| Compound | Symmetry | Theory | Closest Sn–P contact distance [angstrom] | Closest Ca–P contact distance [angstrom] |
|---|---|---|---|---|
| Sn2Ca5P6 | No. 55 | r²SCAN | 2.48 | 2.88 |